Calculated properties

According to HSE06, Zn substituting for Pt in La2Pt2Pd4B (I4/mmm) (1 in 8) has a ΔE_sub of 2.12 eV.

At the LDA level, the Rh-Ga compound Rh3Ga (Pm-3m, No. 221) (remark: without LO-TO splitting) shows a highest phonon wavenumber at q = 0 (without LO–TO splitting) of 238 cm-1.

According to rev-vdW-DF2, Sn substituting for Mg (site 1 of 3) in Ca6Mg5Al (C2/m) (1 in 10) (remark: doubtful: it includes the strain energy of another functional's geometry) has a ΔE_sub of -1.40 eV.

At the TM level, the (11-20) surface plane of CdZn4SeTe4 (R3m, No. 160) (8.6-Å-thick slab) shows a calculated direct band gap of 1.816 eV.